r2SCAN predicts that a neutral Tl vacancy (site 1 of 2) in RbTlBr3 [R-3] (40-atom cell, from the pure elements) has a formation energy E_f of 2.15 eV. r2SCAN predicts that a neutral interstitial O atom (O_i) in Y5InGa2 [I4/mcm] (32-atom cell, from the pure elements) has a formation energy E_f of -6.57 eV. WC gives a neutral Ge vacancy in tetragonal GeP [I4mm] (32-atom cell, Ge-rich) (remark: doubtful: it includes the strain energy of another functional's geometry) a formation energy E_f of 1.59 eV. SevenNet-0 (machine-learned potential) predicts that a neutral Ni vacancy (V_Ni) in LuNi4Cd [F-43m] (24-atom cell, from the pure elements) has a formation energy E_f of 1.28 eV. SOGGA11 gives a neutral interstitial C atom (C_i) in MoZn3 [Pm-3m] (32-atom cell, Zn-rich) a formation energy E_f of 0.76 eV. vdW-DF-C09 gives a neutral F vacancy (V_F) in KMnF2Cl2 [C2/m] (24-atom cell, from the pure elements) (remark: not the ground state; doubtful: it includes the strain energy of another functional's geometry) a formation energy E_f of 3.81 eV. HSE06 predicts that neutral antisite vanadium on the Mn sublattice in a sheet of VMn3Te8 (36-atom cell, from the pure elements) (remark: doubtful: it includes the strain energy of another functional's geometry) has a formation energy E_f of -0.67 eV. r²SCAN+rVV10 predicts that a neutral O interstitial (O_i) in Ba2LaFeO6 [Fm-3m] (30-atom cell, from the pure elements) (remark: not the ground state; doubtful: it includes the strain energy of another functional's geometry) has a formation energy E_f of 0.97 eV. LDA predicts that a neutral N vacancy (V_N) (next to 6 Zr) in HfZr3N4 [P-6m2] (32-atom cell, from the pure elements) (remark: doubtful: it includes the strain energy of another functional's geometry) has a formation energy E_f of 4.64 eV. vdW-DF3-opt1 gives a neutral Rh vacancy (V_Rh) (site 1 of 2) in Rh3Cu [I4/mmm] (32-atom cell, Cu-rich) (remark: doubtful: it includes the strain energy of another functional's geometry) a formation energy E_f of 2.39 eV. optB88-vdW gives a neutral Si vacancy (V_Si) in Hf2AlSi2 [Immm] (30-atom cell, from the pure elements) (remark: doubtful: it includes the strain energy of another functional's geometry) a formation energy E_f of 0.89 eV. r2SCAN gives a neutral Si vacancy (V_Si) (site 2 of 3) in Ca2Pt3NiSi4 [P-4m2] (30-atom cell, from the pure elements) a formation energy E_f of 1.26 eV. PBEsol predicts that a neutral H interstitial in FrYPo2 [P63/mmc] (32-atom cell, from the pure elements) has a formation energy E_f of 1.21 eV. MACE-MPA-0 (machine-learned potential) predicts that a neutral In vacancy (site 2 of 2) in In2GaSb3 [P21] (24-atom cell, from the pure elements) has a formation energy E_f of 1.52 eV. LDA gives neutral antisite S on the Si sublattice (S_Si) in Sc5SiS5 [C2/m] (44-atom cell, from the pure elements) (remark: doubtful: it includes the strain energy of another functional's geometry) a formation energy E_f of -3.12 eV. HSE06 gives a neutral In vacancy (V_In) in CaCu4In [F-43m] (24-atom cell, from the pure elements) (remark: doubtful: it includes the strain energy of another functional's geometry) a formation energy E_f of 1.66 eV. SevenNet-0 (machine-learned potential) predicts that a neutral C interstitial in Ti8GaC4 [I4/m] (26-atom cell, from the pure elements) has a formation energy E_f of -0.59 eV. MACE-MPA-0 (machine-learned potential) predicts that a neutral interstitial O atom (O_i) in InGa2P3 [P2] (24-atom cell, from the pure elements) has a formation energy E_f of -1.54 eV. PBEsol predicts that a neutral Ge-on-Hf antisite (site 2 of 2) in Hf2TiGeO8 [P2] (36-atom cell, from the pure elements) (remark: doubtful: two programs disagree under PBEsol) has a formation energy E_f of 5.76 eV. BEEF-vdW gives a neutral Te vacancy (4-fold site) in NiAuTe4 [P2/m] (24-atom cell, from the pure elements) (remark: doubtful: it includes the strain energy of another functional's geometry) a formation energy E_f of 0.51 eV. r2SCAN gives neutral antisite Rh on the Hf sublattice (Rh_Hf) in Hf3Rh2Al3 [P-62m] (24-atom cell, from the pure elements) a formation energy E_f of 0.79 eV. r²SCAN+SOC predicts that neutral antisite Nb on the Pt sublattice (Nb_Pt) (next to 2 Nb and 10 Pt) in NbPt7 [C2/m] (32-atom cell, Pt-rich) (remark: doubtful: it includes the strain energy of another functional's geometry) has a formation energy E_f of 1.67 eV. LDA predicts that neutral antisite In on the Nb sublattice (In_Nb) in NbFe2In [Fm-3m] (32-atom cell, from the pure elements) (remark: doubtful: it includes the strain energy of another functional's geometry) has a formation energy E_f of 1.53 eV. vdW-DF3-opt2 gives a neutral Ba vacancy (V_Ba) (4-fold site) in Ba3AuGa [Fmmm] (30-atom cell, from the pure elements) (remark: doubtful: it includes the strain energy of another functional's geometry) a formation energy E_f of 1.29 eV.